Compound & Case & Functional & Remark & Mean ICOHP of the intact back bonds to Ru before the modification (surface Ru bonded to 1 O of the added atoms) [eV] & Mean ICOHP of the intact back bonds to Ru after the modification (surface Ru bonded to 1 O of the added atoms) [eV] \\
\hline
initially bare Ru(0001), after adsorbing 7.9 O per nm² & 0.76 nm² cell & r2SCAN+rVV10 & from a provisional projection & -1.57 & -1.42 \\